Simulation summary

We ran r2SCAN meta-GGA on a Zn atom (bonded to 3 O; to 4 O without the defect; 1.84 Å from the defect) at an O vacancy (charge 0; the missing O was bonded to 4 Zn; nearest metals Zn at 1.6 Å, Zn at 1.7 Å, Zn at 1.8 Å, Zn at 2.5 Å and In at 3.0 Å) in amorphous indium zinc oxide with an atomic In:Zn ratio of 1:5 (remark: such values missed their lab check; a learned potential made the glass; it may ionize in a larger cell; the sign means little, as η is near 1) and found that its QCC C_Q for Zn-67 is -19.1 MHz and its quadrupolar asymmetry parameter η$_{Q}$ is 0.93.